Calculated properties

Within r2SCAN + SOC, SnCaN2 (space group R-3m) is found to have a valence-band spin splitting of 0.00 meV, a VB spin-splitting coefficient α of 0.00 eV Å, a conduction band spin-splitting energy of 0.00 meV and a conduction-band spin-splitting constant α of 0.00 eV Å.
NaTl2AgF6 (space group R3) was studied in r2SCAN + SOC, where its valence-band spin splitting equals 86 meV, its conduction band spin-splitting energy equals 0.00 meV and its conduction-band spin-splitting constant α equals 0.06 eV Å.
Co3Ta2MgSb3 (space group Cc) was studied in r2SCAN + SOC, where its valence-band spin splitting equals 18 meV, its conduction band spin-splitting energy equals 1 meV and its conduction-band spin-splitting constant α equals 0.07 eV Å.
ordered TlI0.5Br0.5 (space group P4/mmm) was studied in r2SCAN + SOC, where its valence-band spin splitting equals 0.00 meV, its VB spin-splitting coefficient α equals 0.00 eV Å, its conduction band spin-splitting energy equals 0.00 meV and its conduction-band spin-splitting constant α equals 0.00 eV Å.